| crystal | symmetry | case | theory | remark | result |
|---|---|---|---|---|---|
| YNi2Ga | P6_3/mmc, hexagonal | neutral carbon interstitial defect (C_{i}), supercell size: 32 atoms | r2SCAN+rVV10 | - | density of states within about 0.4 eV of the Fermi level 0.576 states/eV per atom |
| LaRh2P2 | Fmmm, orthorhombic | tellurium-for-phosphorus substitution (Te_{P}) (4-fold site), site fraction 1/12 | r2SCAN+SOC | - | density of states within about 0.4 eV of the Fermi level 0.425 states/eV per atom |
| In4NAs2Sb | R3m, rhombohedral | neutral antisite indium on the arsenic sublattice (In_{As}) (site 1 of 2), supercell size: 32 atoms | LDA | - | density of states within about 0.4 eV of the Fermi level 0.191 states/eV per atom |
| TiVW4N6 | Pm, monoclinic | - | HSE06 | - | density of states within about 0.4 eV of the Fermi level 0.365 states/eV per atom |
| FeIr3 | Pm-3m, cubic | - | PBEsol+DMFT | - | largest lasting moment of a d shell in the paramagnet 1.147 μB; largest instantaneous moment of a d shell 2.167 μB |
| (1 0 0)-oriented LuAgTe2 surface | P-42_1m, tetragonal | d_slab = 3.4 Å | HSE06 | - | calculated smallest direct gap 1.754 eV |
| spinel GeCu2O4 | I41/amd | P substituting for Cu, 1 in 8 | GAM | doubtful: it includes the strain energy of another functional's geometry | substitution energy -1.33 eV |
| KAlS2 | C2/c | (001) surface, 10.1 Å film | LDA | doubtful: it includes the strain energy of another functional's geometry | surface energy 0.65 J/m2 |
| (11-20)-oriented Ir2Rh7 surface | P-31m, trigonal | d_slab = 4.6 Å | r2SCAN | doubtful | density of states within about 0.2 eV of the Fermi level 1.504 states/eV per atom |
| TaV2Si6 | C222 | (001) surface, 12.8 Å film | r2SCAN+SOC | - | surface energy 2.28 J/m2 |
| magnesium orthosilicate | P-3m1, trigonal | silver-for-silicon substitution (Ag_{Si}), site fraction 1/4 | DSH | - | calculated gap between filled and empty levels 5.053 eV; net spin moment of the cell 1 μB; largest spin moment on one atom 0.741 μB |
| RbNaHg2Br6 | R-3 | - | revM11 | - | calculated widest gap near the Fermi level 7.682 eV; calculated gap between filled and empty levels 7.682 eV |
| (1 1 0)-oriented Ir3ZnGa2 surface | P4/mmm, tetragonal | d_slab = 8.5 Å | TM | - | density of states within about 0.2 eV of the Fermi level 0.513 states/eV per atom |
| (11-20)-oriented Ta2MoN3 surface | P-6m2, hexagonal | d_slab = 5.8 Å | PET-OMat-S (machine-learned potential) | - | surface energy 2.12 J/m2 |
| Ba3Hf2VO9 | P-3m1, trigonal | neutral oxygen vacancy (Vac_{O}) (next to 2 Hf), supercell size: 30 atoms | HISS | - | net spin moment of the cell 4 μB; largest spin moment on one atom 1.617 μB |
| Ga5N2PAs2 | R3m, rhombohedral | silicon-for-arsenic substitution (Si_{As}) (site 2 of 2), site fraction 1/8 | r2SCAN | - | lattice constant a 3.643 Å; lattice constant c 45.32 Å; mean distance from the doped site to its 4 nearest neighbours 2.325 Å; change in volume per atom -0.442 % |
| huntite-type ErAl3B4O12 | - | neutral boron vacancy (V_{B}) (site 1 of 2), supercell size: 40 atoms | TASK | - | net spin moment of the cell 9 μB; largest spin moment on one atom 2.880 μB |
| Nb5Ru3 | Cmmm, orthorhombic | - | PET-OMat-S (machine-learned potential) | - | formation energy -0.21 eV/atom |
| (11-20)-oriented Sc3Sb2S surface | P-3m1, trigonal | d_slab = 3.9 Å | HISS | - | work function 3.67 eV |
| CoAg | P-3m1, trigonal | iron-for-cobalt substitution (Fe_{Co}) (3-fold site), Fe doping level: 6.25% | r2SCAN | doubtful: differences from other cells or methods may come from unequal k-meshes, smearings or other settings | spin polarisation near the Fermi level -53.10 %; net spin moment of the cell 31.53 μB |
| B6AlInSb6As2 | Fmm2, orthorhombic | - | PBEsol | - | density of states within about 0.4 eV of the Fermi level 0.154 states/eV per atom; energy of mixing from B3AlSb3As and B3InSb3As in the Pmm2 structure 3.140 meV/atom |
| (11-20)-oriented CdSnAsSb surface | R3m, rhombohedral | d_slab = 4.4 Å | HSE06 | - | calculated band gap 1.44 eV |
| Ca3Pd2Au | - | (110) film, about 7 Å thick, with mercury in place of the outermost gold | r2SCAN | - | calculated band gap 0.00 eV |
| hafnium diantimonide | I4/mcm, tetragonal | titanium-for-hafnium substitution (Ti_{Hf}), site fraction 1/8 | r2SCAN | - | lattice constant a 6.798 Å; lattice constant c 6.136 Å; mean distance from the doped site to its 10 nearest neighbours 2.988 Å; change in volume per atom -1.071 % |